* S at the Σ13 (510)[001] symmetric tilt grain boundary in fcc Cu, 1.02 solute atoms per nm²: DFT (PBEsol) (remark: the same calculation in r2SCAN missed its lab check) segregation energy from its most stable site in bulk Cu (negative if bound) (most stable site) -0.98 eV